1. ordered Zr0.5Ti0.5N [R-3m, No. 166]: LDA volume 10 Å³ per atom
2. ZrSnS2Se2 [Pm, No. 6], 2D form, 2 layers: PBEsol (remark: doubtful) work function 6.0 eV
3. AlCu [R-3m], neutral Cu vacancy, 32-atom cell: PBE+D3(BJ) (remark: doubtful: the k-mesh, or the interpolation on it, may be too coarse) density of states within about 0.4 eV of the Fermi level 0.320 states/eV per atom
4. MgZn2O3 [Imm2], (010) surface, 19.4 Å film: PBE electron affinity 4.6 eV
5. ordered WS0.5Se1.5 [P3m1, No. 156], S_Se⁰ center (site 3 of 3), 24-atom cell, from the pure elements: rev-vdW-DF2 (remark: doubtful: it includes the strain energy of another functional's geometry) formation energy -0.7 eV
6. ordered AlP0.4As0.6(11-20) slab [R3m, No. 160], 4.0 Å film: PBEsol surface energy 0.7 J/m²
7. zinc-blende GaSb [F-43m]: PET-OMAD-S (machine-learned potential) highest zone-centre vibration of the computed cell 214.3 cm⁻¹
8. InAlO3 [Cm, No. 8]: LAK (remark: doubtful) hole mass (harmonic mean over directions) 2.696 m_e
9. TiSnS3Se [P3m1, No. 156], Se_Ti⁰ center, 24-atom cell: HSE06 calculated widest gap near the Fermi level 0.933 eV, calculated gap between filled and empty levels 0.933 eV
10. Ag3AuS2 [R32], (0001) surface, 5.5 Å film: HSE06@PBE electron affinity 4.4 eV
11. NbSSe [P-6m2, No. 187], S_Se⁰ center, 24-atom cell, from the pure elements: LDA (remark: doubtful: it includes the strain energy of another functional's geometry) formation energy -0.5 eV
12. TiCoSi [P-62m]: PET-OMat-S (machine-learned potential) formation energy -0.8 eV per atom
13. ordered Hf0.25Ti0.25Zr0.5O2 [C222, No. 21]: PBEsol shear modulus (Hill average) 43.61 GPa, Young's modulus (Hill average) 121.4 GPa, energy of mixing from HfZrO4 and TiZrO4 in the I-4m2 structure 3.709 meV/atom
14. GaAl5P6 [C222, No. 21], S_P center (next to 4 Al), 1 in 12: PBE lattice constant a 5.510 Å, lattice constant b 16.36 Å, lattice constant c 5.524 Å, mean distance from the doped site to its 4 nearest neighbours 2.448 Å, change in volume per atom -0.564 %
15. cubic BAs(110) slab [F-43m, No. 216], 6.8 Å film: PET-OMat-S+D3(BJ) (machine-learned potential) surface energy 1.9 J/m²
16. zincblende MgO, In_Mg center, 1 in 16: PBE lattice constant a 4.651 Å, mean distance from the doped site to its 4 nearest neighbours 2.169 Å, change in volume per atom 2.872 %
17. IrTe2 [Pa-3], neutral Te-on-Ir antisite, 24-atom cell: optB88-vdW density of states within about 0.4 eV of the Fermi level 0.607 states/eV per atom
18. IrPtGe2 [Pmn21], (100) surface, 7.3 Å film: PBE work function 4.7 eV
19. HInO2 [Pmn21], (100) surface, 5.0 Å film: PW91 electron affinity 4.5 eV
20. Ti2AuCu [P4mm], (110) surface, 4.5 Å film: PBE work function 4.3 eV
21. WMoO4 [Cmmm], (010) surface, 14.0 Å film: r2SCAN density of states within about 0.2 eV of the Fermi level 0.314 states/eV per atom
22. ordered CdSe0.5Te0.5 [P3m1, No. 156], As_Te center, 1 in 9: PBE lattice constant a 4.500 Å, lattice constant c 7.440 Å, mean distance from the doped site to its 4 nearest neighbours 2.622 Å, change in volume per atom -1.403 %
23. hexagonal diamond (C), Ga_C center, 1 in 72: r2SCAN+D3(BJ) (remark: doubtful: the moment doesn't fit the electron count, so bands are partly filled on this k-mesh) net spin moment of the cell 0.544 μB, largest spin moment on one atom 0.047 μB
24. ordered Ba0.5Ca0.5TaO3 [Fm-3m, No. 225]: PBEsol formation energy -2.9 eV per atom